{"compound": "TaN", "space_group": "P-62m", "system": "Ar trapped at a vacancy of Ta, the lowest of the inequivalent Ta sites", "method": "RPBE on rescaled r²SCAN geometries", "remark": "not checked against measurements; the small cell strains the interstitial, raising its energy; includes the vacancy's move to another kind of site", "log10 of the vacancies per host atom needed to trap half of the Ar (100 °C)": -93.4, "log10 of the vacancies per host atom needed to trap half of the Ar (400 °C)": -52.1, "log10 of the vacancies per host atom needed to trap half of the Ar (800 °C)": -33.0}
{"compound": "Mo3Si", "space_group": "Pm-3n", "system": "Ar bound to the Mo vacancy", "method": "PBEsol on rescaled r²SCAN geometries", "remark": "not checked against measurements; the small cell strains the interstitial, raising its energy", "log10 of the vacancies per host atom needed to trap half of the Ar (100 °C)": -93.5, "log10 of the vacancies per host atom needed to trap half of the Ar (400 °C)": -52.0, "log10 of the vacancies per host atom needed to trap half of the Ar (800 °C)": -32.7}